When InCSO3F3 in P-1, #2 is calculated with r2SCAN + SOC, the VB spin splitting is 0.00 meV, the valence-band linear Rashba/Dresselhaus spin-splitting coefficient is 0.00 eV Å, the spin splitting ΔCB is 0.00 meV and the spin-splitting parameter α of the conduction band is 0.00 eV Å.
We ran r2SCAN+rVV10 on InAgSiSe4 in I-4, #82 and found that its hole effective mass mh* in the (001) plane is 1.2 m₀ and its effective hole mass along the crystallographic c axis is 2.5 m₀.
When AlGaCo2 in P4/mmm, #123 is calculated with r2SCAN (remark: metallic, and in good metals electrons carry most of the heat), the electron thermal conductivity ke at 300 K (WF law) is 150 W/(m K), the Pugh ratio (K/G) is 1.70, the longitudinal sound velocity is 6.51 km s⁻¹, the shear wave velocity is 3.73 km s⁻¹, the mean acoustic wave velocity is 4.15 km s⁻¹, the T_Debye is 547 K and the minimum lattice thermal conductivity is 1.5 W/(m K).
When Zn2Ca13 in P-1, #2 is calculated with r2SCAN, the μ_Zn is -0.07 μB.